Calculated properties

We ran SevenNet-l3i5 (machine-learned potential) on MnTl12 (space group Im-3) and found that its frequency of the lowest Γ-point optical mode (negative values denote imaginary frequencies) is 14.14 1/cm.

We ran SevenNet-l3i5 (machine-learned potential) on BaCaRuGaO6 (space group F-43m) (remark: not the ground state) and found that its frequency of the lowest Γ-point optical mode (negative values denote imaginary frequencies) is -173.2 1/cm.

We ran PET-MAD-S 1.6 (machine-learned potential) on CdSnSTe (space group P4/mmm) and found that its frequency of the lowest Γ-point optical mode (negative values denote imaginary frequencies) is -132.5 1/cm.

When MgSnC2N4 (space group R-3m) is calculated with DFT-PBEsol, the frequency of the lowest Γ-point optical mode (negative values denote imaginary frequencies) is 38.34 1/cm, the average electronic part of the relative permittivity is 5.530, the n_avg (long-wavelength limit, mean over directions) is 2.352 and the n_e − n_o is 0.763.